## ZrTa2 (I4/mmm), +3% uniaxial strain along [001]
PET-MAD-S 1.6 (machine-learned potential) results
energy difference ΔE with respect to the unstrained lattice: 1.854 meV atom⁻¹
axial stress under uniaxial loading (tensile positive): 0.835 GPa